DFT results

Task: estimate the r2SCAN result for Mg2Rh5B4 (No. 69).
Answer: L* value 74, a* 4, b* coordinate in CIELAB colour space 2 and chroma in the CIE L*a*b* colour space 4

Q: What does r2SCAN give for PdAu3In3Sn3 (No. 156)?
A: The L* value is 89, the a* is 0.00, the b* coordinate in CIELAB colour space is 0.00 and the chroma in the CIE L*a*b* colour space is 0.00.

Task: estimate the r2SCAN result for Ba3Zn9In2 (No. 71).
Answer: L* value 84, a* -2, b* coordinate in CIELAB colour space -1 and chroma in the CIE L*a*b* colour space 2

Q: What does r2SCAN give for Ti10In3Sb3 (No. 189)?
A: The L* value is 76, the a* is 2, the b* coordinate in CIELAB colour space is 8 and the chroma in the CIE L*a*b* colour space is 9.

Task: estimate the r2SCAN result for Mg6Ni2Ga (No. 71).
Answer: L* value 86, a* -1, b* coordinate in CIELAB colour space -1 and chroma in the CIE L*a*b* colour space 1

Task: estimate the r2SCAN result for Hf4In5Al2 (No. 10).
Answer: L* value 79, a* 0.00, b* coordinate in CIELAB colour space 2 and chroma in the CIE L*a*b* colour space 2

Q: What does r2SCAN give for Ca4PdAu (No. 15)?
A: The L* value is 86, the a* is -4, the b* coordinate in CIELAB colour space is 11 and the chroma in the CIE L*a*b* colour space is 12.

Q: What does r2SCAN give for Sc3NiPd2Al3 (P-62m)?
A: The L* value is 78, the a* is 1, the b* coordinate in CIELAB colour space is -2 and the chroma in the CIE L*a*b* colour space is 2.